[HSE06 with spin-orbit coupling] Ga1 O7 Ra3 Sb1 (space group I4mm, No. 107): HSE06+SOC band gap indirectness (E_dir − E_g) = 0.13 eV